Computed values

At the ωB97X-D3(BJ) level, gaseous GeH2(SiH3)⁺ (singlet, cation of: dihydrido(silyl)germanium) shows a center-to-ligand Ge-H separation of 1.528 Å, a Ge–Si distance of 2.398 Å, an angle between two Ge–H bonds of 112 ° and a H–Ge–Si valence angle of 124 °.
At the PBE0-D3(BJ) level, gaseous GeH2(PH3) shows a central-atom-to-ligand Ge-H distance of 1.590 Å, a central-atom-to-ligand Ge-P distance of 2.403 Å, a q_IAO of the central Ge of -0.15 e and an atoms-in-molecules (AIM) charge of the central Ge atom of 0.66 e.
At the B3LYP-D4/C-PCM level, the second intermediate in the aqueous oxidation of the Ge-H bond of GeF3-H by peracetic acid (3 further explicit waters, etchant at 1 mol/L, multistep oxidation; at this point: adduct) shows a length of the Ge–H bond to the leaving group of 1.530 Å.
At the ωB97X-D3(BJ) level, gaseous GeH3Br (name: bromogermane) shows a center-to-ligand Ge-H separation of 1.528 Å, a Ge–Br distance of 2.300 Å, a Br–Ge–H valence angle of 107 ° and an angle between two Ge–H bonds of 112 °.
At the PBE0-D3(BJ) level, gaseous GeH3(tBu) shows a central-atom-to-ligand Ge-H distance of 1.533 Å, a central-atom-to-ligand Ge-C distance of 1.972 Å, a q_IAO of the central Ge of 0.45 e and an atoms-in-molecules (AIM) charge of the central Ge atom of 1.40 e.
According to B3LYP-D4/C-PCM, the intermediate in the aqueous oxidation of the Ge-H bond of Ge(SiH3)F2-H (a cluster model of SiGe) by HO2⁻ (3 further explicit waters, etchant at 1 mol/L, multistep oxidation; at this point: adduct) has a length of the Ge–H bond to the leaving group of 1.532 Å, a Ge–O bond distance (new bond) of 1.867 Å and a ∠(new ligand–central atom–leaving group) of 109 °.
At the B3LYP-D4/C-PCM level, the second transition state in the aqueous cleavage of the Ge-H bond of Ge(GeH3)2(OH)-H (a cluster model of germanium) by F⁻ (3 further explicit waters, etchant at 1 mol/L, direct path with no adduct; at this point: H transfer) shows a length of the Ge–H bond to the leaving group of 3.357 Å and a magnitude of the unstable-mode frequency of 1260 cm-1.
According to B3LYP-D4/C-PCM, the transition state in the aqueous oxidation of the Ge-H bond of GeH2(GeH3)-H (a cluster model of germanium) by H2O2 (3 further explicit waters, etchant at 1 mol/L, one-step oxidation; at this point: Ge-O forms, H-O forms, Ge-H breaks, O-O breaks and 4 H transfers) has a length of the Ge–H bond to the leaving group of 1.673 Å, a magnitude of the unstable-mode frequency of 858 cm-1, an incipient Ge–O bond length of 2.946 Å and an angle between the forming bond and the leaving-group bond of 8 °.
At the B3LYP-D4/C-PCM level, the second transition state in the aqueous cleavage of the Ge-H bond of GeH(GeH3)2-H (a cluster model of germanium) by OH⁻ (4 further explicit waters, etchant at 1 mol/L, direct path with no adduct; at this point: H transfer) shows a length of the Ge–H bond to the leaving group of 3.347 Å and a magnitude of the unstable-mode frequency of 1335 cm-1.
At the ωB97X-D3(BJ) level, gaseous GeH2FCl⁻ (doublet, anion of: chlorofluorogermane) shows a center-to-ligand Ge-H separation of 1.556 Å, a Ge–F distance of 1.869 Å, a Ge–Cl distance of 2.490 Å, a Cl–Ge–F valence angle of 164 °, a Cl–Ge–H valence angle of 93 ° and a F–Ge–H valence angle of 97 °.
According to PBE0-D3(BJ), gaseous GeH2(NH2Me) has a central-atom-to-ligand Ge-H distance of 1.595 Å, a central-atom-to-ligand Ge-N distance of 2.149 Å, a q_IAO of the central Ge of -0.03 e and an atoms-in-molecules (AIM) charge of the central Ge atom of 0.74 e.
At the B3LYP-D4/C-PCM level, the intermediate in the aqueous cleavage of the Ge-H bond of Ge(SiH3)(OH)2-H (a cluster model of SiGe) by HF2⁻ (3 further explicit waters, etchant at 1 mol/L, associative path; at this point: adduct) shows a length of the Ge–H bond to the leaving group of 1.531 Å, a Ge–F bond distance (new bond) of 2.152 Å and a ∠(new ligand–central atom–leaving group) of 85 °.
According to ωB97X-D3(BJ), gaseous GeH2(iBu) (name: dihydrido(isobutyl)germanium) has a center-to-ligand Ge-H separation of 1.547 Å, a center-to-ligand Ge-C separation of 1.963 Å, a C-Ge-H bond angle (min.) of 110 °, a ∠(C–Ge–H)_max of 111 ° and an angle between two Ge–H bonds of 109 °.
At the B3LYP-D4/C-PCM level, the transition state in the aqueous oxidation of the Ge-H bond of GeH(GeH3)2-H (a cluster model of germanium) by peracetic acid (3 further explicit waters, etchant at 1 mol/L, one-step oxidation; at this point: Ge-O forms, H-O forms, Ge-H breaks, O-O breaks and 2 H transfers) shows a length of the Ge–H bond to the leaving group of 1.633 Å, a magnitude of the unstable-mode frequency of 788 cm-1, an incipient Ge–O bond length of 3.006 Å and an angle between the forming bond and the leaving-group bond of 9 °.
At the ωB97X-D3(BJ) level, gaseous GeH(NH2)⁻ (doublet, anion of: amidohydridogermanium) shows a center-to-ligand Ge-H separation of 1.620 Å, a Ge–N distance of 1.951 Å and a H–Ge–N valence angle of 93 °.
At the B3LYP-D4/C-PCM level, the first intermediate in the aqueous cleavage of the Ge-H bond of GeH(SiH3)(OH)-H (a cluster model of SiGe) by OH⁻ (3 further explicit waters, etchant at 1 mol/L, associative path; at this point: adduct) shows a length of the Ge–H bond to the leaving group of 1.537 Å.
According to B3LYP-D4/C-PCM, the transition state in the aqueous cleavage of the Ge-H bond of GeH(GeH3)2-H (a cluster model of germanium) by water (helped by H3PO4) (3 further explicit waters, etchant at 1 mol/L, direct path with no adduct; at this point: Ge-O forms, Ge-H breaks and 3 H transfers) has a length of the Ge–H bond to the leaving group of 1.806 Å, a magnitude of the unstable-mode frequency of 742 cm-1, an incipient Ge–O bond length of 2.344 Å and an angle between the forming bond and the leaving-group bond of 174 °.
At the B3LYP-D4/C-PCM level, the first transition state in the aqueous cleavage of the Ge-H bond of GeH(GeH3)F-H (a cluster model of germanium) by HF (3 further explicit waters, etchant at 1 mol/L, associative path; at this point: Ge-F forms and 2 H transfers) shows a length of the Ge–H bond to the leaving group of 1.534 Å, a magnitude of the unstable-mode frequency of 514 cm-1, an incipient Ge–F bond length of 2.064 Å and an angle between the forming bond and the leaving-group bond of 86 °.
According to PBE0-D3(BJ), gaseous GeHI3 has a central-atom-to-ligand Ge-H distance of 1.524 Å, a central-atom-to-ligand Ge-I distance of 2.501 Å, a q_IAO of the central Ge of 0.39 e and an atoms-in-molecules (AIM) charge of the central Ge atom of 1.16 e.
According to ωB97X-D3(BJ), gaseous GeH2MeCl⁺ (doublet, cation of: chloro(methyl)germane) has a center-to-ligand Ge-H separation of 1.519 Å, a Ge–C distance of 2.287 Å, a Ge–Cl distance of 2.074 Å, a C–Ge–Cl valence angle of 98 °, a C–Ge–H valence angle of 99 ° and a Cl–Ge–H valence angle of 115 °.
At the ωB97X-D3(BJ) level, the gas-phase insertion GeH4 + GeH2 → GeH3GeH3 shows a distance between the Ge and H atoms of the reacting bond in the first reactant of 1.53 Å, a Mayer bond index for the Ge-H bond that reacts in the first reactant of 0.96 and a Ge Hirshfeld charge (first reactant) of 0.24 e.
At the B3LYP-D4/C-PCM level, the transition state in the aqueous oxidation of the Ge-H bond of GeH(GeH3)2-H (a cluster model of germanium) by H2SO5 (3 further explicit waters, etchant at 1 mol/L, its parts already together, one-step oxidation; at this point: Ge-O forms, H-O forms, Ge-H breaks and O-O breaks) shows a length of the Ge–H bond to the leaving group of 1.626 Å, a magnitude of the unstable-mode frequency of 764 cm-1, an incipient Ge–O bond length of 3.040 Å and an angle between the forming bond and the leaving-group bond of 9 °.
At the ωB97X-D3(BJ) level, gaseous GeHEt⁺ (doublet, cation of: ethylhydridogermanium) shows a center-to-ligand Ge-H separation of 1.554 Å, a center-to-ligand Ge-C separation of 1.949 Å and a C–Ge–H valence angle of 116 °.
At the ωB97X-D3(BJ) level, gaseous GeH2(SiH3)⁻ (singlet, anion of: dihydrido(silyl)germanium) shows a center-to-ligand Ge-H separation of 1.601 Å, a Ge–Si distance of 2.407 Å, an angle between two Ge–H bonds of 94 ° and a H–Ge–Si valence angle of 92 °.
At the ωB97X-D3(BJ) level, gaseous GeH3Ph⁺ (doublet, cation of: phenylgermane) shows a center-to-ligand Ge-H separation of 1.530 Å, a center-to-ligand Ge-C separation of 1.981 Å, a C-Ge-H bond angle (min.) of 105 °, a ∠(C–Ge–H)_max of 107 °, a smallest angle subtended at germanium by two bonded hydrogen atoms of 112 ° and a widest H–Ge–H angle of 114 °.
At the ωB97X-D3(BJ) level, gaseous GeH2Ph⁻ (singlet, anion of: dihydrido(phenyl)germanium) shows a center-to-ligand Ge-H separation of 1.604 Å, a center-to-ligand Ge-C separation of 2.024 Å, a C–Ge–H valence angle of 95 ° and an angle between two Ge–H bonds of 95 °.
At the ωB97X-D3(BJ) level, gaseous GeH3(OSiMe3)⁺ (doublet, cation of: (trimethylsiloxy)germane) shows a center-to-ligand Ge-H separation of 1.527 Å, a Ge–O distance of 1.829 Å, a smallest angle subtended at germanium by two bonded hydrogen atoms of 113 °, a widest H–Ge–H angle of 115 °, a H-Ge-O bond angle (min.) of 104 ° and a ∠(H–Ge–O)_max of 105 °.
According to ωB97X-D3(BJ), gaseous GeH(vinyl)⁻ (doublet, anion of: hydrido(vinyl)germanium) has a center-to-ligand Ge-H separation of 1.618 Å, a center-to-ligand Ge-C separation of 1.984 Å and a C–Ge–H valence angle of 94 °.
At the ωB97X-D3(BJ) level, gaseous GeH3(SiH3)⁺ (doublet, cation of: (silyl)germane) shows a center-to-ligand Ge-H separation of 1.521 Å, a Ge–Si distance of 2.712 Å, an angle between two Ge–H bonds of 118 °, a H-Ge-Si bond angle (min.) of 97 ° and a ∠(H–Ge–Si)_max of 98 °.
At the B3LYP-D4/C-PCM level, the first transition state in the aqueous cleavage of the Ge-H bond of Ge(SiH3)(OH)2-H (a cluster model of SiGe) by HF2⁻ (3 further explicit waters, etchant at 1 mol/L, associative path; at this point: Ge-F forms and H transfer) shows a length of the Ge–H bond to the leaving group of 1.539 Å, a magnitude of the unstable-mode frequency of 43 cm-1, an incipient Ge–F bond length of 2.852 Å and an angle between the forming bond and the leaving-group bond of 85 °.
According to B3LYP-D4/C-PCM, the transition state in the aqueous oxidation of the Ge-H bond of Ge(GeH3)3-H (a cluster model of germanium) by HO2⁻ (3 further explicit waters, etchant at 1 mol/L, one-step oxidation; at this point: Ge-O forms, H-O forms, Ge-H breaks and O-O breaks) has a length of the Ge–H bond to the leaving group of 1.658 Å, a magnitude of the unstable-mode frequency of 740 cm-1, an incipient Ge–O bond length of 2.888 Å and an angle between the forming bond and the leaving-group bond of 10 °.
At the PBE0-D3(BJ) level, gaseous GeH3(SiH3) shows a central-atom-to-ligand Ge-H distance of 1.529 Å, a central-atom-to-ligand Ge-Si distance of 2.370 Å, a q_IAO of the central Ge of 0.19 e and an atoms-in-molecules (AIM) charge of the central Ge atom of 0.84 e.